Simulation summary

| crystal | space group | system | theory | remark | result |
|---|---|---|---|---|---|
| LuBr3 | P63/m | - | DFT (PBEsol) | - | C11 4.17 GPa; C12 5.78 GPa; C13 10.58 GPa; C33 88.61 GPa; C44 11.21 GPa |
| Nb2TiTaC4 | P3m1 | - | MACE-MPA-0 (machine-learned potential) | doubtful: the cell is unstable against strain in DFT | C11 283.7 GPa; C12 301.4 GPa; C13 103.1 GPa; C33 323.7 GPa; C44 78.52 GPa |
| KInO2 | R-3m | on the lattice of AgInO2 | DFT (PBEsol) | - | C11 205.2 GPa; C12 88.73 GPa; C13 139.1 GPa; C33 420.8 GPa; C44 -86.28 GPa |
| HfZr2Li3 | I4/mmm | - | PET-OMAD-S (machine-learned potential) | - | C11 105.9 GPa; C12 19.39 GPa; C13 63.62 GPa; C33 61.00 GPa; C44 43.67 GPa |
| Co4AgRu5 | P4/mmm | on the lattice of Co4AgAl5 | PET-OMat-S (machine-learned potential) | - | C11 237.5 GPa; C12 214.1 GPa; C13 259.1 GPa; C33 213.0 GPa; C44 167.8 GPa |
| bcc Cu | - | - | HSE03 | - | C11 120.5 GPa; C12 126.5 GPa; C44 92.55 GPa |
| PbS | R3m | - | PET-OMat-S (machine-learned potential) | doubtful: the cell is unstable against strain in DFT | C11 49.70 GPa; C12 51.00 GPa; C13 9.01 GPa; C33 31.34 GPa; C44 11.09 GPa |
| ScAlO3 | P63/mmc | - | DFT-LDA | doubtful: the cell is unstable against strain in DFT | C11 272.4 GPa; C12 283.5 GPa; C13 79.31 GPa; C33 320.3 GPa; C44 77.68 GPa |
| AgHoO2 | R-3m | - | SevenNet-0 (machine-learned potential) | not the ground state | C11 205.2 GPa; C12 102.1 GPa; C13 68.19 GPa; C33 113.3 GPa; C44 -12.92 GPa |
| Pd6Ga | R-3 | - | MACE-MPA-0 (machine-learned potential) | doubtful: the cell is unstable against strain in DFT | C11 231.3 GPa; C12 128.3 GPa; C13 92.39 GPa; C33 230.8 GPa; C44 17.96 GPa |
| NaBrF6 | R-3m | - | SevenNet-l3i5 (machine-learned potential) | - | C11 24.74 GPa; C12 15.19 GPa; C13 7.95 GPa; C33 48.81 GPa; C44 -49.12 GPa |
| InGaSb2 | P4/mmm | - | PET-OMat-S (machine-learned potential) | - | C11 63.74 GPa; C12 64.91 GPa; C13 18.14 GPa; C33 110.8 GPa; C44 -0.10 GPa |
| Zr6W | R-3 | - | PET-OMAD-S (machine-learned potential) | - | C11 121.3 GPa; C12 79.13 GPa; C13 68.11 GPa; C33 119.3 GPa; C44 2.83 GPa |
| WNi2Si2 | I4/mmm | - | DFT (PBEsol) | doubtful: the cell is unstable against strain in DFT | C11 231.7 GPa; C12 274.5 GPa; C13 186.3 GPa; C33 328.9 GPa; C44 78.03 GPa |
| FeSi-type PtAl | - | - | EAM (force field) | - | C11 134.5 GPa; C12 153.5 GPa; C44 20.16 GPa |
| Pd2Sn3Pb | Pn-3m | - | PET-OMat-S (machine-learned potential) | - | C11 68.10 GPa; C12 59.89 GPa; C44 -1.29 GPa |